With PET-MAD-S 1.6 (machine-learned potential), we obtain for neutral antisite gallium on the indium sublattice (Ga_In) (site 1 of 3) in Ga2 In3 P4 Sb1 (P1) (40-atom supercell, referenced to the pure elements) a formation enthalpy of -0.13 eV.

With HSE06, we obtain for a neutral cobalt monovacancy (V_Co) in Co2 In3 Zr3 (P31m) (24-atom supercell, referenced to the pure elements) (remark: doubtful: it includes the strain energy of another functional's geometry) a formation enthalpy of 0.67 eV.